DFT results

Compound  Symmetry  System  Functional  Remark  Result
Pb₈Te (001) surface  I4/mmm  film thickness 7.5 Å  LDA  doubtful: it includes the strain energy of another functional's geometry  surface energy 0.49 J/m²
PdNiSb (110) surface  F4̄3m  film thickness 6.2 Å  LDA  -  density of states within about 0.2 eV of the Fermi level 0.853 states/eV per atom
Rh₂Cu₅  P1̄  V_Cu[0] center (next to 9 Cu and 3 Rh), 28 atoms per supercell  optPBE-vdW  -  density of states within about 0.4 eV of the Fermi level 1.012 states/eV per atom
CuPAsN  C2  -  PBEsol  -  volume 14.3 Å³ per atom
BiSbSeTe₂  R3̄m  two-dimensional (2D) nanosheet, number of layers: 3  r²SCAN+D4  doubtful  ionization potential 5.06 eV
Sc2Ag2SnS6  C2/m  (010) surface, 16.7 Å film  HSEsol  -  calculated smallest direct gap 1.687 eV
IrCoNi₂Al₄ (100) surface  I4mm  film thickness 10.0 Å  BEEF-vdW  -  calculated band gap 0.00 eV
Ba2SrZn2Ga2  R-3m  -  HSE06  doubtful: it includes the strain energy of another functional's geometry  energy of formation -0.32 eV per atom